DFT results

- Sc2Ta3C4 (C2/m), V_Ta^{×} (5-fold site), supercell of 27 atoms: r2SCAN+SOC DOS near EF (about ±0.4 eV) 0.294 states/eV per atom
- Sr2Pd4Zn5 (Fmmm), Cd substituting for Zn (site 3 of 3), 1 in 15: r2SCAN+rVV10 DOS near EF (about ±0.4 eV) 0.337 states/eV per atom
- Sc4S (R-3m), N_S, 1 out of 7: DFT-r2SCAN DOS near EF (about ±0.4 eV) 1.243 states/eV per atom
- SrMg6Sn2 (P4/mmm), Bi_Sn, 1 out of 8: DFT-HSE06 (remark: doubtful) DOS near EF (about ±0.4 eV) 0.315 states/eV per atom
- Ba5Ag (P4/mmm): vdW-DF-C09 DOS near EF (about ±0.4 eV) 1.124 states/eV per atom
- La3Ir4P4 (Immm), V_La^{×} (14-fold site), supercell of 33 atoms: TM DOS near EF (about ±0.4 eV) 0.442 states/eV per atom
- Ru3Rh2Co5 (P3m1), Au_Co (site 3 of 5), dopant: Au, 20%: DFT-PBEsol (remark: doubtful: two programs disagree under PBEsol) DOS near EF (about ±0.4 eV) 1.200 states/eV per atom, total magnetic moment per cell 5.465 Bohr magnetons
- fcc iron (Fm-3m), Co_Fe, dopant: Co, 3.7%: r2SCAN+rVV10 DOS near EF (about ±0.4 eV) 0.881 states/eV per atom, spin polarization near the Fermi level -66.30 %, total magnetic moment per cell 74.9 Bohr magnetons, maximum spin magnetic moment on a single atom 2.912 Bohr magnetons
- HfZr5C5 (P-1), neutral C vacancy (site 2 of 3), 33-atom cell: r2SCAN+SOC DOS near EF (about ±0.4 eV) 0.309 states/eV per atom
- CaLa5S8 (I-4), S_i^{×}, supercell of 28 atoms: optPBE-vdW DOS near EF (about ±0.4 eV) 0.049 states/eV per atom
- UCoGa5 (P4/mmm): DFT-PBEsol DOS near EF (about ±0.4 eV) 0.931 states/eV per atom
- Mg2FeCu7In2 (Pm), far configuration: DFT-PBEsol DOS near EF (about ±0.4 eV) 0.571 states/eV per atom, spin polarization near the Fermi level -25.63 %, total magnetic moment per cell 4.791 Bohr magnetons, maximum spin magnetic moment on a single atom 2.427 Bohr magnetons, pairwise interaction energy ΔE_int (positive = repulsive) 0.147 eV
- HfPd2In (P4/mmm), Mg_In, at a (001) biaxial strain of +1.6% (ordered structure's axes), site fraction 1/8: DFT-PBEsol DOS near EF (about ±0.4 eV) 0.556 states/eV per atom
- Ti2InS (R3m), neutral O interstitial, 28-atom cell: DFT (LDA) DOS near EF (about ±0.4 eV) 0.689 states/eV per atom
- ScHfN2 (P63/mmc), neutral Sc-on-Hf antisite, 32-atom cell: DFT-HSE06 DOS near EF (about ±0.4 eV) 0.217 states/eV per atom
- hP16-WB3 (P63/mmc), neutral W interstitial, 48-atom cell: r2SCAN+SOC DOS near EF (about ±0.4 eV) 0.220 states/eV per atom
- Rh2Ni2AsP (P4mm), Ir_Rh (next to 1 P), 1 out of 8: DFT-HSE06 DOS near EF (about ±0.4 eV) 0.102 states/eV per atom
- Co3Si (P63/mmc), Li_Co, 1 out of 18: DFT-r2SCAN DOS near EF (about ±0.4 eV) 1.081 states/eV per atom
- NbRu2Al (Fm-3m): TM DOS near EF (about ±0.4 eV) 0.105 states/eV per atom
- Pd5Cu7 (C2/m): DFT-HSE06 DOS near EF (about ±0.4 eV) 0.236 states/eV per atom
- In4HgSeTe2 (P2/m): DFT-PBEsol DOS near EF (about ±0.4 eV) 0.385 states/eV per atom
- Sc2C (discandium carbide) (R-3m), Sc_i^{×}, supercell of 36 atoms: DFT-r2SCAN DOS near EF (about ±0.4 eV) 0.611 states/eV per atom
- In4SbSe3 (I4/mmm), neutral In vacancy (next to 2 Sb and 4 Se), 32-atom cell: MS1 DOS near EF (about ±0.4 eV) 0.293 states/eV per atom
- HfSb2 (hafnium diantimonide) (P4/nmm): HSE12s DOS near EF (about ±0.4 eV) 0.280 states/eV per atom